Compound; Space group; Case; Functional; Remark; Heat of formation [eV/atom]; observed
tetragonal La2Cu3Sn6; I4mm; -; PBEsol; -; -0.5; -
tetragonal CuSn2Zn3O6; P4mm; -; rev-vdW-DF2; -; -1.1; -
tetragonal ScPt5As; P4/mmm; -; revTPSS; doubtful: it includes the strain energy of another functional's geometry; -0.7; -
monoclinic BeZnTe2; Pm; Pm chemical order, 58% hetero-pairs; r2SCAN; -; -0.5; -
tetragonal Mn5Fe2Pd7; P4/mmm; -; HSE06; "not the ground state; doubtful: the cell isn't fully relaxed"; -0.6; -
orthorhombic Au2SiS2Se; Imm2; -; PET-OMAD-S (machine-learned potential); -; -0.1; -
trigonal Co2Ga3; P-3m1; -; rev-vdW-DF2; doubtful: it includes the strain energy of another functional's geometry; -0.3; -
monoclinic Cd2Pb3O8; C2/m; -; LDA; doubtful: it includes the strain energy of another functional's geometry; -1.1; -
tetragonal AgCu2AsSe4; I-42m; -; r2SCAN; -; -0.2; -
trigonal Hf3TaP4; P3m1; -; PBEsol; -; -1.2; -
tetragonal PdAuGa2; P4/mmm; -; r2SCAN; -; -0.3; -
orthorhombic Mg8SeTe7; Pmm2; -; PBEsol; -; -0.9; -
AgMnTe2; R3m; -; SCAN; "not the ground state; doubtful: it includes the strain energy of another functional's geometry"; -0.2; -
monoclinic LaAu2GaO4; C2/m; -; PBEsol; -; -1.6; -
tetragonal CoFe2Zn; P4mm; -; MACE-MPA-0 (machine-learned potential); -; 0.0; -
orthorhombic Ba2SnBi2; Immm; -; RPA@r2SCAN; -; -0.8; -
tetragonal Ti6RuRh; I4/mmm; -; PBEsol; -; -0.4; -
rhombohedral PdCo3GeSi3; R3; -; RPA@r2SCAN; -; -0.3; -
CsFeF6; R-3m; -; HSE06; doubtful: it includes the strain energy of another functional's geometry; -2.1; -
monoclinic La3Cu2Sn4; C2/m; -; r2SCAN; -; -0.7; -
Sn2S2TeSe; Pmc21; -; vdW-DF-C09; doubtful: it includes the strain energy of another functional's geometry; -0.4; -
orthorhombic Ag2UO4; Cmmm; -; PBEsol; -; -1.7; -
γ-Cu3Sn; -; -; BEEF-vdW; -; 0.1; Cu3Sn (ε): formation enthalpy = -31 kJ/mol (298 K)
tetragonal Co9B2Ge4; I-42m; -; r2SCAN; -; -0.1; -